Computed values

With LDA, we obtain for Ir2CdGa intermetallic (Cmmm, #65) a theoretical bandgap energy of 0.0 eV. Calculations on ScIn2AlN4 (scandium indium aluminum nitride) (Cmmm, #65) with HSE12s yield a theoretical bandgap energy of 2.4 eV. With r2SCAN, we obtain for SnSiO4 (Cmmm, #65) (+4.5% shear strain between [001] and [010]) a theoretical bandgap energy of 3.0 eV. With HSE06, we obtain for HfNbO4 (hafnium niobium oxide) (I41md, #109) (remark: doubtful: the run may have ended in a false, metastable or unconverged electronic or spin state) a theoretical bandgap energy of 0.0 eV.